Simulation summary

DFT-PBEsol predicts that AlTi2C (Cmmm) has a density of states within about 0.2 eV of the Fermi level of 0.752 states/eV per atom and a mean Fermi velocity of 2.790 10⁵ m/s.
OFR2 gives Lu2Mo2C3 (C2/m) (+1.5% biaxial strain in the (001) plane) a density of states within about 0.2 eV of the Fermi level of 0.325 states/eV per atom.
optB88-vdW gives Nb (Pm-3n) a density of states within about 0.2 eV of the Fermi level of 1.438 states/eV per atom.
MN12-SX gives C15b CaMgNi4 a density of states within about 0.2 eV of the Fermi level of 0.408 states/eV per atom.
vdW-DF-cx predicts that VPtS2Te2 (P2/m) (on the lattice of NbPtS2Te2) has a density of states within about 0.2 eV of the Fermi level of 0.706 states/eV per atom, a spin polarisation near the Fermi level of 41.43 % and a largest spin moment on one atom of 1.267 μB.
DFT-HSE06 gives hcp Ga (P63/mmc) a density of states within about 0.2 eV of the Fermi level of 0.380 states/eV per atom and a mean Fermi velocity of 16.64 10⁵ m/s.
DFT-PBEsol predicts that Co2AlGa2 (P-3m1) has a density of states within about 0.2 eV of the Fermi level of 0.800 states/eV per atom, a shear modulus (Hill average) of 76.84 GPa, a Young's modulus (Hill average) of 197.6 GPa, an elastic constant C11 of 256.0 GPa, an elastic constant C12 of 108.1 GPa and an elastic constant C13 of 78.65 GPa.
DFT-r2SCAN gives MnFe2Si3 (Cmmm) (with the lattice vectors of MnFe2Ge3) a density of states within about 0.2 eV of the Fermi level of 0.464 states/eV per atom, a spin polarisation near the Fermi level of 21.27 %, a shear modulus (Hill average) of 69.75 GPa, a Young's modulus (Hill average) of 162.1 GPa, a largest spin moment on one atom of 2.719 μB and a Poisson's ratio (Hill average) of 0.162.
DFT-PBEsol gives W2Mo2Ni (P1) (biaxial ε_∥ = +0.75%, (001) plane) (remark: doubtful: it relaxed to a cell whose proportions differ from the given one's by over 8%) a density of states within about 0.2 eV of the Fermi level of 1.025 states/eV per atom, an energy relative to the unstrained cell of 1.273 meV/atom and a mean in-plane stress, positive in tension of 2.062 GPa.
DFT (LDA) gives NbCdI4 (C2/m) (+1.5% [001]/[010] shear strain) a density of states within about 0.2 eV of the Fermi level of 0.671 states/eV per atom, an energy relative to the unstrained cell of 0.454 meV/atom and a shear stress of 0.314 GPa.
LAK predicts that Pt5CuP (P4/mmm) (+2.4% axial strain in the [100] direction) has a density of states within about 0.2 eV of the Fermi level of 0.721 states/eV per atom.
DFT-PBEsol gives Cd2Fe2Ge2N (C2/m) a density of states within about 0.2 eV of the Fermi level of 0.472 states/eV per atom.
MVS gives PbZn2SnTe4 (Pmmm) (remark: doubtful: the average over energy may be far from the value at the Fermi level itself, and can even change the other way) a density of states within about 0.2 eV of the Fermi level of 0.204 states/eV per atom.
MS0 predicts that Mg4ScSe5 (I4/mmm) has a density of states within about 0.2 eV of the Fermi level of 0.228 states/eV per atom.
DFT-HSE06 predicts that HfCuGa2 (Cmcm) (at 4 GPa) has a density of states within about 0.2 eV of the Fermi level of 0.348 states/eV per atom.
rVV10+SOC predicts that TiVS2Se2 (P-3m1) has a density of states within about 0.2 eV of the Fermi level of 0.417 states/eV per atom, a largest spin moment on one atom of 0.862 μB and a largest orbital moment on one atom, in size of 0.010 μB.
HISS predicts that Nb5MnIr4 (P4/mmm) has a density of states within about 0.2 eV of the Fermi level of 0.445 states/eV per atom.
r2SCAN-L gives WIr4 (I4/m) (with the lattice vectors of WAu4) a density of states within about 0.2 eV of the Fermi level of 1.051 states/eV per atom.
DFT-r2SCAN predicts that CuInSn6 (R-3) (-3.6% axial strain in the [1-100] direction) (remark: doubtful) has a density of states within about 0.2 eV of the Fermi level of 0.374 states/eV per atom and an energy relative to the unstrained cell of -14.00 meV/atom.
AM05 predicts that Ti2Ag5 (I4/mmm) has a density of states within about 0.2 eV of the Fermi level of 0.445 states/eV per atom.
v2-sregTM gives NiPtBi3 (P21/m) (at 6 GPa) a density of states within about 0.2 eV of the Fermi level of 0.465 states/eV per atom.
DFT-PBEsol predicts that Sc2InN (R-3m) (uniaxial strain ∥ [0001]: +2%, transverse dimensions constant) has a density of states within about 0.2 eV of the Fermi level of 0.529 states/eV per atom, a mean Fermi velocity of 4.411 10⁵ m/s, an energy relative to the unstrained cell of 4.058 meV/atom and a uniaxial stress, positive in tension of 3.961 GPa.
DFT-PBEsol gives Hf2Ti2Mn3Ir (Pmmm) (+0.8% biaxial strain in the (100) plane) a density of states within about 0.2 eV of the Fermi level of 0.798 states/eV per atom, a spin polarisation near the Fermi level of -41.91 %, a largest spin moment on one atom of 0.594 μB, an energy relative to the unstrained cell of 2.095 meV/atom and a mean in-plane stress, positive in tension of 2.831 GPa.
DFT-HSE06 predicts that MoZn (I4/mmm) (biaxial ε_∥ = +1%, (100) plane) has a density of states within about 0.2 eV of the Fermi level of 0.253 states/eV per atom, an energy relative to the unstrained cell of 2.866 meV/atom and a mean in-plane stress, positive in tension of 3.046 GPa.
HSEsol+SOC predicts that Ti3GaC (Pm-3m) (biaxial ε_∥ = +1.5%, (001) plane) has a density of states within about 0.2 eV of the Fermi level of 0.449 states/eV per atom, an energy relative to the unstrained cell of 8.152 meV/atom and a mean in-plane stress, positive in tension of 6.012 GPa.
AM05 predicts that delafossite PdCoO2 (R-3m) has a density of states within about 0.2 eV of the Fermi level of 0.256 states/eV per atom and a mean Fermi velocity of 3.470 10⁵ m/s.
PBEsol+SOC predicts that Pd3Mg (I4/mmm) (remark: doubtful: the average over energy may be far from the value at the Fermi level itself, and can even change the other way) has a density of states within about 0.2 eV of the Fermi level of 0.692 states/eV per atom.
DFT (LDA) gives MnP-type ZrTe (Pnma) (at 2 GPa) a density of states within about 0.2 eV of the Fermi level of 0.425 states/eV per atom.
r2SCAN-L gives NbTaGe (I4/mmm) a density of states within about 0.2 eV of the Fermi level of 0.546 states/eV per atom.
AM05 gives MgSc2Fe (P4/mmm) (biaxial ε_∥ = -2%, (001) plane) (remark: doubtful) a density of states within about 0.2 eV of the Fermi level of 0.517 states/eV per atom and a mean Fermi velocity of 3.562 10⁵ m/s.
DFT-PBEsol gives Pt2NiRu3 (R3m) (with the lattice vectors of Pt2NiAl3) a density of states within about 0.2 eV of the Fermi level of 1.205 states/eV per atom.
DFT-PBEsol predicts that MoRuCo (P63/mmc) (+2.25% uniaxial strain along [1-100]) has a density of states within about 0.2 eV of the Fermi level of 0.673 states/eV per atom, an energy relative to the unstrained cell of 7.886 meV/atom and a uniaxial stress, positive in tension of 8.734 GPa.